Within r²SCAN, Cu2GaS4Tl [I-42m] is found to have a formation energy of -0.5 eV per atom. Within AM05, Ag3Hf2Pd [P4mm] (remark: doubtful: it includes the strain energy of another functional's geometry) is found to have a formation energy of -0.3 eV per atom. Cd2SnS2Se [P3m1] was studied in r²SCAN, where its formation energy equals -0.6 eV per atom. Within r²SCAN, Y3Zn2 [Cmmm] is found to have a formation energy of -0.3 eV per atom.